Calculated properties

| compound | space group | system | theory | remark | result | observed |
|---|---|---|---|---|---|---|
| orthorhombic Rb2PbS2 | #72 | - | HSE06 | - | volume 36.8 Å³/atom | - |
| ThBi | P63/mmc | - | PBEsol | - | density 10.80 g/cm³; mean distance to the nearest neighbour 3.241 Å; lattice constant a 4.461 Å; lattice constant c 7.866 Å; shortest distance from Bi to another atom 3.241 Å | - |
| rhombohedral SnGeSc4Se8 | #160 | - | PBEsol | - | volume 25.8 Å³/atom | - |
| tetragonal Ag4Ge | #125 | - | r2SCAN+SOC | doubtful | density of states within about 0.2 eV of the Fermi level 0.327 states/eV per atom | - |
| trigonal Mg3Hg3Se5Te | #156 | - | r2SCAN | - | formation energy -0.82 eV/atom | - |
| Sn7SSe5Te | R3m | on the lattice of Ge7SSe5Te | r2SCAN | - | mean distance to the nearest neighbour 2.868 Å; mean distance from the Sn site to its first shell of neighbours 2.876 Å | - |
| tetragonal SrPd2ZnAl | #119 | - | PBEsol | - | density of states within about 0.2 eV of the Fermi level 0.430 states/eV per atom; shear modulus (Hill average) 22.20 GPa; Young's modulus (Hill average) 61.05 GPa; elastic constant C11 107.2 GPa; elastic constant C12 52.29 GPa; elastic constant C13 77.76 GPa | - |
| tetragonal FeCo2PtN | #123 | - | SevenNet-0 (machine-learned potential) | - | formation energy -0.06 eV/atom | - |
| rhombohedral ordered Ti0.5Hf0.5N | #166 | - | HSE06 | - | calculated band gap 0.00 eV | - |
| cubic IrNi7 | #225 | [001] axis strained uniaxially by -1.5% | PBEsol+DMFT | - | calculated band gap 0.00 eV | - |
| monoclinic C2H6Hg | #14 | P = 1 GPa | rVV10 | - | volume 9.8 Å³/atom | - |
| hexagonal YbRu3B2 | #191 | - | r2SCAN-L | 4f levels left out | calculated band gap 0.00 eV | - |
| rhombohedral CoGeO3 | #155 | ferromagnetic order | r2SCAN | - | magnetic moment 0.60 μB/atom | - |
| β-tin Si | - | - | OFR2 | - | reflectance at 589 nm 65.44 %; refractive index at 589 nm 4.183; refractive index at 193 nm 0.465; extinction coefficient at 193 nm 2.797 | Si (Fd-3m): refractive index 3.42 (at 4000 nm) |
| Ba2UCrO6 | P4/mmm | P4/mmm order with 67% unlike pairs | r2SCAN | - | magnetic moment 0.40 μB/atom | - |
| monoclinic Pd2PSb2Cl | #4 | - | PBEsol | - | volume 20.0 Å³/atom | - |
| monoclinic LuS2 | #12 | - | PBEsol | - | volume 20.9 Å³/atom | - |
| cubic RuPtP | #216 | - | r2SCAN | - | density of states within about 0.2 eV of the Fermi level 0.329 states/eV per atom; mean Fermi velocity 8.824 10⁵ m/s; shear modulus (Hill average) 98.90 GPa; Young's modulus (Hill average) 262.7 GPa; elastic constant C11 530.5 GPa; elastic constant C12 117.4 GPa | - |
| tetragonal ScCu2O4 | #88 | - | r2SCAN | - | magnetic moment 0.14 μB/atom | - |
| orthorhombic ordered SnS0.5Se1.5 | #25 | - | HSE06 | doubtful: it includes the strain energy of another functional's geometry | formation energy -0.10 eV/atom | - |
| Mg2SnTe4 | I-42m | - | GW (G₀W₀@r2SCAN) | - | calculated smallest direct gap 2.550 eV | - |
| monoclinic SrMg2NiF8 | #10 | magnetic configuration: parallel | mTASK | - | magnetic moment 0.17 μB/atom | - |
| orthorhombic Sr2MnF6 | #64 | - | HSE06 | - | largest spin moment on one atom 4.643 μB | - |
| NiPt6In | P4/mmm | -1% biaxial strain in the (100) plane | r2SCAN | - | lattice constant c 7.770 Å; density 18.43 g/cm³; mean distance to the nearest neighbour 2.714 Å; shortest distance from In to its first shell of neighbours 2.792 Å; longest distance from In to its first shell of neighbours 2.847 Å; strain normal to the (100) plane 1.373 % | - |
| RhIn3 | Cmcm | - | optB88-vdW | doubtful: it includes the strain energy of another functional's geometry | formation energy -0.21 eV/atom | - |
| orthorhombic In7Pb5 | #25 | - | HSE06 | - | calculated band gap 0.00 eV | - |
| chalcopyrite ZnSiP2 | - | - | r2SCAN | - | electron effective mass 0.35 m_e | electron mass 0.4 m_e (single crystal) |
| tetragonal NaCd2InSe4 | #121 | - | PBEsol | - | volume 29.2 Å³/atom | - |
| AuInSn | R3m | - | SevenNet-0 (machine-learned potential) | - | shear modulus (Hill average) 4.20 GPa; Young's modulus (Hill average) 12.21 GPa; elastic constant C11 42.79 GPa; elastic constant C12 39.37 GPa; elastic constant C13 48.36 GPa; elastic constant C33 81.15 GPa | - |
| rhombohedral VWZr2C4 | #166 | in the unit cell of VWTi2C4 | PBEsol+DMFT | - | largest lasting moment of a d shell in the paramagnet 0.118 μB; largest instantaneous moment of a d shell 1.707 μB; mass enhancement of the quasiparticles 1.065 | - |
| MgHfPtZn | P42/mmc | - | TM | - | calculated band gap 0.00 eV | - |
| GaAlBi2 | Pmm2 | - | PBEsol | - | volume 31.9 Å³/atom | - |